Simulation summary

a-InGaZnO (In:Ga:Zn = 10:1:1), O atom (bonded to 2 In, 1 Ga and 1 Zn; 3.29 Å from the defect) at interstitial H (charge -1; as a hydroxyl; nearest metals In at 2.5 Å, In at 2.7 Å, In at 2.8 Å, Ga at 2.8 Å and Ga at 2.9 Å) by LAK on r2SCAN geometries (remark: such values missed their lab check; a learned potential made the glass; it may ionize in a larger cell; metals trap two of the electrons, and in HSE06 such forms are almost never as stable as charge +1) => oxygen-17 quadrupolar coupling C_Q -3.16 MHz
H₂* → 2 H* on Al-terminated Al₃Ta(110) with 10.0 C atoms per nm² preadsorbed, in-plane cell area 1.4 nm² by RPBE//rev-vdW-DF2 (remark: the surface itself rearranges; the layer rearranges into a lower form than its reference; counts from the reactant's rearranged layer; may include a further rebuilding of the surface; the products may have a lower form, or attract; a lower path may have been missed) => reverse activation barrier from the separately adsorbed products 1.04 eV